DFT results

Task: estimate the r2SCAN+D4 result for the (112̄0) facet of GaB₂P₂Sb in P3m1, #156 (3.6 Å slab) (remark: doubtful: it includes the strain energy of another functional's geometry).
Answer: surface energy 0.76 J/m²